Computed values

Crystal; Case; Method; Remark; Initial-state O 1s binding energy relative to the average for oxygen in the defect-free film [eV]; O 1s binding energy shift in the initial-state approximation, relative to the same atom without the defect [eV]
amorphous InGaZnO4 of low density (4.75 g/cm³); "O atom (bonded to 2 In, 1 Ga and 1 Zn; 3.58 Å from the defect) at interstitial H (charge -1; as a hydroxyl; nearest metals Ga at 2.4 Å, Zn at 2.6 Å, In at 2.8 Å, Zn at 3.3 Å and Zn at 3.4 Å)"; r2SCAN meta-GGA; "not checked against measurements; a learned potential made the glass; metals trap two of the electrons, and in HSE06 such forms are almost never as stable as charge +1; includes a lasting rearrangement of the glass; without the cell's charged background, about 0.2 eV higher per unit of positive charge; with the core hole its sign may differ"; -0.27; -0.21